Calculated properties

TASK on r2SCAN geometries gives Zn-doped GaAs (F-43m, 6.9×10²⁰ cm⁻³, 3.12% of Ga sites substituted) (periodic dopants in the neutral charge state, lattice vectors of the r2SCAN-relaxed undoped host, spin-orbit effects omitted) (remark: the same calculation in HSE06 missed its lab check) an energy upshift ΔE of the fundamental absorption edge of 0.387 eV, a m*_opt (holes) of 0.403 m_0 and an ωp (unscreened) of 1.53 eV.
LAK on r2SCAN geometries gives β-Ga2O3:Br (C2/m) with [Br] = 3.2×10²¹ cm⁻³ (5.56% of the O sites) (periodic array of neutral dopants, site beside 3 Ga (1 of them tetrahedral), at the undoped r2SCAN lattice, no spin-orbit coupling) (remark: the same calculation in HSE06 missed its lab check; forms that distort the whole host were lower) a Burstein–Moss shift of the undoped host at the same electron concentration in the rigid-band approximation of 1.893 eV, an electron optical mass (pristine host, rigid-band model, same carrier concentration) of 0.587 m_0 and an unscreened plasma energy of the undoped host in the rigid-band approximation at the same electron concentration of 2.73 eV.
r²SCAN predicts that heavily gallium-doped germanium (Fd-3m, 3.12% of sites substituted, 1.4×10²¹ cm⁻³) (periodically repeated neutral dopants, lattice constants fixed at the undoped r2SCAN values, no SOC, L-point conduction band edge) (remark: the same calculation in HSE06 missed its lab check) has a blue shift of the absorption edge of the undoped host at the same hole concentration in jellium of 0.935 eV, a conductivity effective mass of the undoped host with an equal hole concentration in jellium of 0.318 m_0 and an unscreened plasma frequency ħω_p (undoped host, same hole density, compensating jellium) of 2.43 eV.
TASK on r2SCAN geometries gives the R3m phase of InGaZnO4 with germanium impurities occupying 6.25% of the indium lattice sites (7.7×10²⁰ per cm³) (layered Ga/Zn ordering, periodically repeated neutral impurities, r2SCAN lattice of the pure host crystal, spin-orbit coupling not included) (remark: the same calculation in HSE06 missed its lab check) a Burstein–Moss shift of the undoped host at the same electron concentration in the rigid-band approximation of 0.922 eV, an electron optical mass (pristine host, rigid-band model, same carrier concentration) of 0.402 m_0 and an unscreened plasma energy of the undoped host in the rigid-band approximation at the same electron concentration of 1.62 eV.
LAK on r2SCAN geometries gives heavily boron-doped germanium (Fd-3m, 3.12% of sites substituted, 1.4×10²¹ cm⁻³) (periodically repeated neutral dopants, lattice constants fixed at the undoped r2SCAN values, no SOC, L-point conduction band edge) (remark: the same calculation in HSE06 missed its lab check) an energy upshift ΔE of the fundamental absorption edge of 0.798 eV, a m*_opt (holes) of 0.334 m_0 and an ωp (unscreened) of 2.38 eV.
TASK on r2SCAN geometries gives ZnO (P63mc) with I on 2.78% of the O sites (1.2×10²¹ cm⁻³) (periodic array of neutral dopants, at the undoped r2SCAN lattice, no spin-orbit coupling) (remark: the same calculation in HSE06 missed its lab check) a Burstein–Moss shift of the undoped host at the same electron concentration in the rigid-band approximation of 1.281 eV, an electron optical mass (pristine host, rigid-band model, same carrier concentration) of 0.460 m_0 and an unscreened plasma energy of the undoped host in the rigid-band approximation at the same electron concentration of 1.88 eV.
TASK on r2SCAN geometries predicts that InGaZnO4 (R3m) with Ta on 25% of the Zn sites (3.1×10²¹ cm⁻³) (crystal with Ga and Zn in separate layers, periodic array of neutral dopants, at the undoped r2SCAN lattice, site symmetry m, no spin-orbit coupling) (remark: the same calculation in HSE06 missed its lab check; another form is close in energy, and other methods may prefer it; dopant states pin the Fermi level, so the carrier count is an estimate) has a Burstein–Moss shift of the undoped host at the same electron concentration in the rigid-band approximation of 2.366 eV, an electron optical mass (pristine host, rigid-band model, same carrier concentration) of 0.721 m_0 and an unscreened plasma energy of the undoped host in the rigid-band approximation at the same electron concentration of 3.04 eV.
HSE06 on r2SCAN geometries gives heavily tellurium-doped germanium (Fd-3m, 3.12% of sites substituted, 1.4×10²¹ cm⁻³) (periodically repeated neutral dopants, lattice constants fixed at the undoped r2SCAN values, no SOC, L-point conduction band edge) (remark: this method missed its lab check) a Burstein–Moss shift of the undoped host at the same electron concentration in the rigid-band approximation of 0.764 eV, an electron optical mass (pristine host, rigid-band model, same carrier concentration) of 0.244 m_0 and an unscreened plasma energy of the undoped host in the rigid-band approximation at the same electron concentration of 3.93 eV.
TASK on r2SCAN geometries predicts that Ga-doped Ge (Fd-3m, 6.8×10²⁰ cm⁻³, 1.56 at.% substitutional Ga) (periodically repeated neutral dopants, lattice constants fixed at the undoped r2SCAN values, no SOC, L-point conduction band edge) (remark: the same calculation in HSE06 missed its lab check) has a blue shift of the absorption edge of the undoped host at the same hole concentration in jellium of 0.678 eV, a conductivity effective mass of the undoped host with an equal hole concentration in jellium of 0.268 m_0 and an unscreened plasma frequency ħω_p (undoped host, same hole density, compensating jellium) of 1.87 eV.
LAK on r2SCAN geometries predicts that P-doped Ge (Fd-3m, 8.1×10²⁰ cm⁻³, 1.85 at.% substitutional P) (periodically repeated neutral dopants, lattice constants fixed at the undoped r2SCAN values, no SOC, L-point conduction band edge) (remark: the same calculation in HSE06 missed its lab check) has a Burstein–Moss shift of the undoped host at the same electron concentration in the rigid-band approximation of 0.397 eV, an electron optical mass (pristine host, rigid-band model, same carrier concentration) of 0.188 m_0 and an unscreened plasma energy of the undoped host in the rigid-band approximation at the same electron concentration of 2.44 eV.
HSE06 on r2SCAN geometries gives Ge-doped InAs (F-43m, 5.6×10²⁰ cm⁻³, 3.12% of As sites substituted) (non-SOC calculation, ordered array of charge-neutral dopants, undoped r2SCAN+rVV10 cell parameters) (remark: this method missed its lab check) an energy upshift ΔE of the fundamental absorption edge of 0.323 eV, a m*_opt (holes) of 0.443 m_0 and an ωp (unscreened) of 1.31 eV.
LAK on r2SCAN geometries gives Si-substituted InAs (F-43m, As-site dopant fraction 6.25%, dopant concentration 1.1×10²¹ cm⁻³) (non-SOC calculation, ordered array of charge-neutral dopants, undoped r2SCAN+rVV10 cell parameters) (remark: the same calculation in HSE06 missed its lab check) a Moss–Burstein shift from rigid-band doping of the pure host to the same hole concentration of 0.534 eV, a rigid-band optical mass of the undoped host at the same hole density of 0.516 m_0 and a bare plasma frequency ωp of the pristine host under rigid-band p-type doping to the same carrier density of 1.72 eV.
r²SCAN gives GaN (hexagonal, P63mc) with 6.25% Mg occupancy on the Ga site (2.7×10²¹ cm⁻³) (periodic dopants in the neutral charge state, lattice vectors of the r2SCAN-relaxed undoped host, spin-orbit effects omitted) (remark: the same calculation in HSE06 missed its lab check) a Moss–Burstein shift from rigid-band doping of the pure host to the same hole concentration of 0.492 eV, a rigid-band optical mass of the undoped host at the same hole density of 1.44 m_0 and a bare plasma frequency ωp of the pristine host under rigid-band p-type doping to the same carrier density of 1.62 eV.
TASK on r2SCAN geometries predicts that In-site-doped In2O3 (Ia-3) with [Ti]/([Ti] + [In]) = 3.12% (9.5×10²⁰ cm⁻³) (charge-neutral periodic doping, site bonded to 6 oxygen atoms, cell fixed to the undoped r2SCAN lattice, dopant site symmetry 2, no spin-orbit interaction) (remark: the same calculation in HSE06 missed its lab check; another form is close in energy, and other methods may prefer it) has a Burstein–Moss shift of the undoped host at the same electron concentration in the rigid-band approximation of 1.128 eV, an electron optical mass (pristine host, rigid-band model, same carrier concentration) of 0.397 m_0 and an unscreened plasma energy of the undoped host in the rigid-band approximation at the same electron concentration of 1.82 eV.